DFT results

Crystal & Space group & Case & Theory & Remark & Result & measured \\
\hline
Mg2GeSiN4 & Pc & neutral Si-on-Ge antisite, 32-atom cell & HSE06@PBE & - & computed widest band gap in the vicinity of the Fermi level 5.036 eV; computed electronic gap between occupied and empty levels 5.036 eV & - \\
Cd$_3$HgZn$_4$Se$_8$ & R3m, no. 160 & neutral zinc vacancy ($\mathrm{V_{Zn}}$) (site 2 of 2), 32-atom cell & GGA-PBE & - & computed widest band gap in the vicinity of the Fermi level 0.491 eV; computed electronic gap between occupied and empty levels 0.000 eV & - \\
W$_2$S$_3$Se & P3m1, no. 156 & - & DFT-LDA & - & computed widest band gap in the vicinity of the Fermi level 0.906 eV; computed electronic gap between occupied and empty levels 0.906 eV & - \\
stannite Cu$_2$ZnSnS$_4$ & - & - & PW91 & - & computed widest band gap in the vicinity of the Fermi level 0.280 eV; computed electronic gap between occupied and empty levels 0.083 eV & - \\
SnGe$_3$SSe$_3$ & Pm, no. 6 & neutral selenium vacancy ($\mathrm{V_{Se}}$) (next to 1 Ge and 2 Sn), 32-atom cell & rVV10 & - & computed widest band gap in the vicinity of the Fermi level 0.694 eV; computed electronic gap between occupied and empty levels 0.694 eV & - \\
SbI$_3$Cl$_8$ & P$\bar{1}$, no. 2 & - & HSE06@PBE & - & computed widest band gap in the vicinity of the Fermi level 1.828 eV; computed electronic gap between occupied and empty levels 1.828 eV & - \\
tetragonal scheelite BiVO$_4$ & I4$_1$/a, no. 88 & lead atom occupying a bismuth lattice site ($\mathrm{Pb_{Bi}}$), 1 in 4 & r²SCAN & - & computed widest band gap in the vicinity of the Fermi level 1.881 eV; computed electronic gap between occupied and empty levels 0.000 eV & - \\
GeSb$_2$STe$_3$ & R3m, no. 160 & chlorine atom occupying a sulfur lattice site ($\mathrm{Cl_{S}}$), 1 in 4 & TPSS & - & computed widest band gap in the vicinity of the Fermi level 0.220 eV; computed electronic gap between occupied and empty levels 0.000 eV & - \\
GaAlAsSb & R3m, no. 160 & tellurium atom occupying an arsenic lattice site ($\mathrm{Te_{As}}$), 1 in 7 & WC & - & computed widest band gap in the vicinity of the Fermi level 0.468 eV; computed electronic gap between occupied and empty levels 0.000 eV & - \\
wurtzite AlN & - & gallium atom occupying an aluminum lattice site ($\mathrm{Ga_{Al}}$), 1 in 24 & PBE0@PBE & - & computed widest band gap in the vicinity of the Fermi level 6.135 eV; computed electronic gap between occupied and empty levels 6.135 eV & undoped AlN (2H, P63mc): band gap = 6.2 eV (300 K) \\
Bi$_2$Sb$_4$Te$_9$ & - & neutral antisite antimony on the tellurium sublattice ($\mathrm{Sb_{Te}}$) (site 3 of 9) in a sheet, 30-atom cell & PBE+D3(BJ) & doubtful: the moment doesn't fit the electron count, so bands are partly filled on this k-mesh & computed widest band gap in the vicinity of the Fermi level 0.624 eV; computed electronic gap between occupied and empty levels 0.000 eV & - \\
Sc$_2$Ge$_2$Te$_5$ & P$\bar{3}$m1, no. 164 & arsenic atom occupying a tellurium lattice site ($\mathrm{As_{Te}}$) (next to 6 Ge), 1 in 20 & DFT-LDA & - & computed widest band gap in the vicinity of the Fermi level 0.485 eV; computed electronic gap between occupied and empty levels 0.000 eV & - \\
InGa3Al2P6 & Pmm2 & - & HSE06@PBE & - & computed widest band gap in the vicinity of the Fermi level 2.087 eV; computed electronic gap between occupied and empty levels 2.087 eV & - \\
Li6SbAs & R-3m & neutral Li vacancy (next to 1 As, 4 Li and 3 Sb), 32-atom cell & DFT-LDA & doubtful & computed widest band gap in the vicinity of the Fermi level 0.875 eV & - \\
LaLuO$_3$ & P3m1, no. 156 & - & PBE0@PBE & - & computed widest band gap in the vicinity of the Fermi level 6.686 eV; computed electronic gap between occupied and empty levels 6.686 eV & LaLuO3 (perovskite, Pnma): optical gap = 5.6 eV \\
wurtzite LiCl & - & tellurium atom occupying a chlorine lattice site ($\mathrm{Te_{Cl}}$), 1 in 24 & LAK & - & computed widest band gap in the vicinity of the Fermi level 3.841 eV; computed electronic gap between occupied and empty levels 0.000 eV & undoped LiCl (rock salt, Fm-3m): band gap = 9.4 eV (mostly low-temperature values) \\
TaNbO5 & P21/m & P substituting for O (next to 1 Nb and 1 Ta), 1 in 20 & HSEsol & - & computed widest band gap in the vicinity of the Fermi level 1.753 eV; computed electronic gap between occupied and empty levels 1.753 eV; net spin magnetization integrated over the cell 1 μB; largest atomic spin magnetic moment 0.430 μB & - \\
NaAgCl$_2$ & P3m1, no. 156 & manganese atom occupying a silver lattice site ($\mathrm{Mn_{Ag}}$) (site 2 of 3), 1 in 9 & GGA-PBEsol & doubtful: the moment doesn't fit the electron count, so bands are partly filled on this k-mesh & computed widest band gap in the vicinity of the Fermi level 0.456 eV; computed electronic gap between occupied and empty levels 0.000 eV & - \\
In$_2$GaP$_3$ & P3m1, no. 156 & neutral phosphorus vacancy ($\mathrm{V_{P}}$) (next to 1 Ga and 3 In), under +0.5% of biaxial strain in the (0001) plane ({111} on the underlying cubic axes), 24-atom cell & B3LYP & - & computed widest band gap in the vicinity of the Fermi level 0.585 eV; computed electronic gap between occupied and empty levels 0.000 eV & - \\
Ba2HfZrO6 & P4/mmm & In substituting for Hf, 1 in 4 & r²SCAN & doubtful: the moment doesn't fit the electron count, so bands are partly filled on this k-mesh & computed widest band gap in the vicinity of the Fermi level 3.833 eV; computed electronic gap between occupied and empty levels 0.000 eV & - \\
InGa3Se4 & P3m1 & - & LAK & - & computed widest band gap in the vicinity of the Fermi level 1.503 eV; computed electronic gap between occupied and empty levels 1.503 eV & - \\
Mo3WS8 & Imm2 & - & HSE06@PBE & - & computed widest band gap in the vicinity of the Fermi level 1.393 eV; computed electronic gap between occupied and empty levels 1.393 eV & - \\
SnSiO4 & P-421m & - & DFT-LDA & - & computed widest band gap in the vicinity of the Fermi level 1.770 eV; computed electronic gap between occupied and empty levels 1.770 eV & - \\
K$_4$BePAs & R3m, no. 160 & - & DFT-LDA & - & computed widest band gap in the vicinity of the Fermi level 0.785 eV; computed electronic gap between occupied and empty levels 0.785 eV & - \\